DFT results

HSE06 with spin–orbit coupling gives GdFeO3-type RhBiO3 a Seebeck coefficient Sa of the undoped material at 900 K of -490 μV/K, an intrinsic Seebeck coefficient along the b axis at 900 K of 374 μV/K and an intrinsic Seebeck coefficient along the c axis at 900 K of -303 μV/K. r²SCAN with spin–orbit coupling predicts that orthorhombic CoAsS (Pmn2_1, orthorhombic) (remark: The undoped crystal's own electrons and holes change the coefficient by 10 μV/K or more up to 10¹⁹ per cm³ at 300 K, up to 10²⁰ at 600 K and up to 10²⁰ at 900 K, and the second set's often at heavier doping and lower temperature too. Those values hang on the gap, and on giving electrons and holes the same relaxation time. r2SCAN usually makes a gap too narrow. HSE06 gives these bands a gap of 0.78 eV) has a Seebeck coefficient Sa of the undoped material at 300 K of 131 μV/K, a Seebeck coefficient Sa of the undoped material at 600 K of 99 μV/K, a Seebeck coefficient Sa of the undoped material at 900 K of 77 μV/K, an intrinsic Seebeck coefficient along the b axis at 300 K of 67 μV/K, an intrinsic Seebeck coefficient along the b axis at 600 K of 6 μV/K and an intrinsic Seebeck coefficient along the b axis at 900 K of -31 μV/K. r²SCAN with spin–orbit coupling predicts that wurtzite CdSe (P63mc) (remark: The undoped crystal's own electrons and holes change the coefficient by 10 μV/K or more up to 10¹⁸ per cm³ at 900 K, and the second set's often at heavier doping and lower temperature too. Those values hang on the gap, and on giving electrons and holes the same relaxation time. r2SCAN usually makes a gap too narrow. HSE06 gives these bands a gap of 1.45 eV) has a Seebeck coefficient S of the undoped material at 600 K of -696 μV/K and a Seebeck coefficient S of the undoped material at 900 K of -462 μV/K. r²SCAN with spin–orbit coupling predicts that monoclinic HgAg2SiTe3Se (Cm, monoclinic) (remark: The undoped crystal's own electrons and holes change the coefficient by 10 μV/K or more up to 10¹⁸ per cm³ at 600 K and up to 10¹⁹ at 900 K, and the second set's often at heavier doping and lower temperature too. Those values, of which some even have their sign reversed, hang on the gap, and on giving electrons and holes the same relaxation time. r2SCAN usually makes a gap too narrow. HSE06 gives these bands a gap of 0.83 eV) has a thermopower S at 300 K (undoped, direction of third-highest electrical conductivity) of -610 μV/K, a thermopower S at 600 K (undoped, direction of third-highest electrical conductivity) of -264 μV/K and a thermopower S at 900 K (undoped, direction of third-highest electrical conductivity) of -70 μV/K.